DFT results

Q: What does HISS give for a Ga-site vacancy close to the Al2O3/In0.5Ga0.5As(001) interface (As-terminated substrate) (distance 8.4 Å into In0.5Ga0.5As from interface 2, As-terminated (001) lower face of In0.5Ga0.5As meeting Al2O3, site coordinated by 4 As) (remark: one site in one model; a metastable level in HSE06; the same calculation in HSE06 missed its lab check)?
A: The (-1/-2) charge transition level above the VBM of In0.5Ga0.5As is 0.40 eV and the (-2/-3) charge transition level above the VBM of In0.5Ga0.5As is 0.72 eV.